Formula; Space group; Theory; Shear modulus [GPa]; Young's modulus [GPa]
Hg2TeO5; #33; r²SCAN+rVV10; 38; 101
monoclinic cobalt diantimonide; #14; r²SCAN+rVV10; 75; 183
LiCa2Al3; #166; r²SCAN; 36; 86
Gd3Al5O12; Ia-3d; r²SCAN; 109; 273